Task: estimate the r2SCAN result for ZrCu₄Ga (space group F4̄3m).
Answer: mean density of states in a window of roughly ±0.4 eV centred on E_F 0.558 states/eV per atom and highest Gamma-point phonon wavenumber of the calculated cell 336.6 cm⁻¹

Q: What does r2SCAN give for Rh2O3(II)-type gallia (+0.5% biaxial strain in the (010) plane)?
A: The lowest ω_opt(Γ) (< 0 if imaginary) is 138.3 cm⁻¹.

Q: What does PBEsol give for Mg₄ZnS₂Te₃ (space group R3m) (remark: without LO-TO splitting)?
A: The top zone-centre optical mode is 366 cm⁻¹.

Q: What does PBEsol give for In₂AlAsSb₂ (space group P3m1) (+1% biaxial strain in the (0001) plane) (remark: without LO-TO splitting)?
A: The top zone-centre optical mode is 334 cm⁻¹.

Task: estimate the r2SCAN result for Na₂LaSbTe₄ (space group P2/m) (remark: without LO-TO splitting).
Answer: top zone-centre optical mode 162 cm⁻¹

Q: What does r2SCAN give for Mn₂As (dimanganese arsenide) (space group P4/nmm) (+3% uniaxial strain along [100], other dimensions held) (remark: without LO-TO splitting)?
A: The top zone-centre optical mode is 254 cm⁻¹.

Task: estimate the PET-MAD-S 1.6 (machine-learned potential) result for Sc₂In₂S (space group R3̄m).
Answer: second-order elastic constant C44 13.01 GPa, Poisson's ratio ν_H in the Hill approximation 0.334, polycrystalline longitudinal elastic wave velocity v_l 4.295 km s⁻¹, aggregate shear-wave velocity V_S 2.147 km s⁻¹ and Θ_D (elastic) 254.6 K

Task: estimate the HISS result for YZnPO (space group R-3m) (+6.75% shear strain between [1-100] and [11-20]).
Answer: computed minimum direct band gap 2.124 eV, strain energy 15.51 meV per atom and shear stress component 4.484 GPa

Q: What does optPBE-vdW give for IrCuZnGa (space group I4̄m2)?
A: The volume is 13.9 Å³ per atom.

Q: What does HSE06 give for Co₂NiCu₃Sn₆ (space group R3̄)?
A: The mean density of states in a window of roughly ±0.4 eV centred on E_F is 0.401 states/eV per atom.

Task: estimate the PET-OMAD-S (machine-learned potential) result for Sc₄Ru₃Ir (space group Im3̄m).
Answer: shear modulus (VRH average) 60.44 GPa, isotropic Young's modulus in the Voigt–Reuss–Hill (VRH) scheme 159.4 GPa, highest Gamma-point phonon wavenumber of the calculated cell 280.6 cm⁻¹, mixing enthalpy with respect to Pm3̄m ScIr and Pm3̄m ScRu -24.16 meV per atom, Poisson's ratio ν_H in the Hill approximation 0.319 and polycrystalline longitudinal elastic wave velocity v_l 5.079 km s⁻¹

Task: estimate the PBEsol result for Hf₃TiO₈ (space group C2/m) (-2.4% biaxial strain in the (001) plane).
Answer: strain energy 13.23 meV per atom and average in-plane stress (tensile positive) -7.399 GPa

Q: What does PBEsol give for Mg₂SeS (space group P4/nmm) (4 + 4 superlattice)?
A: The Tr(κ_L)/3 at 300 K is 6.762 W/(m·K), the κ_L (⊥ c, 300 K) is 7.457 W/(m·K), the κ_L along the c axis at 300 K is 5.372 W/(m·K) and the average κ_L at 300 K (isotopically pure) is 6.925 W/(m·K).

Task: estimate the r²SCAN+rVV10 result for Sn₂PtS₂Se₄ (space group P3m1).
Answer: bulk modulus K 38 GPa

Q: What does HSE06 give for NbZr₃N₄ (space group Pmmm) (remark: doubtful: it includes the strain energy of another functional's geometry)?
A: The enthalpy of formation is -1.64 eV/atom.

Task: estimate the PBEsol result for La₃AuCu₂ (space group P4/mmm).
Answer: c-axis resistivity–mean free path product 11.75 10⁻¹⁶ Ω m², Poisson's ratio ν_H in the Hill approximation 0.362, polycrystalline longitudinal elastic wave velocity v_l 3.241 km s⁻¹, aggregate shear-wave velocity V_S 1.509 km s⁻¹ and Θ_D (elastic) 175.3 K

In experiments on unstrained LaMnSi (PbFCl type, P4/nmm), the saturation moment per atom is 0.08 μB.
Task: estimate the TM result for LaMnSi (space group P4/nmm) (on the lattice of LaMnGe).
Answer: magnetic moment 0.63 μB/atom

Task: estimate the r2SCAN result for Y3Sc5O4 (space group C2).
Answer: volume 17.3 Å³ per atom

Q: What does r2SCAN give for Mg₂HfZr₃In₆ (space group I4mm) (at 4.5 GPa)?
A: The mean density of states in a window of roughly ±0.4 eV centred on E_F is 0.469 states/eV per atom.

Q: What does r2SCAN give for Sr5CaAg4Zn2 (space group C2/m) (at 4 GPa) (remark: without LO-TO splitting)?
A: The top zone-centre optical mode is 180 cm⁻¹.

Q: What does r2SCAN give for ScCo₃B₂ (space group P6/mmm) (+1% uniaxial strain along [11-20])?
A: The mean density of states in a window of roughly ±0.2 eV centred on E_F is 0.506 states/eV per atom, the strain energy is 0.916 meV per atom and the σ (uniaxial, tension positive) is 2.925 GPa.

Task: estimate the PBEsol result for SrY2Se4 (space group Fd-3m).
Answer: volume 31.3 Å³ per atom

Task: estimate the HSEsol+SOC result for BeZnGe₂P₂As₂ (space group P1).
Answer: m_e* 0.41 m_e

Task: estimate the PBEsol result for HfHgS₂ (space group P3m1).
Answer: volume 24.6 Å³ per atom